Calculated properties

crystal	case	method	remark	adsorption energy (negative if bound) [eV]
NMe3 adsorbed on amorphous SiO2 with 4.1 F per nm²	molecular adsorption, coverage 0.69 nm⁻²	ωB97M-V//r2SCAN+rVV10	not checked against measurements; one small patch, and a learned potential made the glass; the surface is metastable, as it has a lower form	-0.66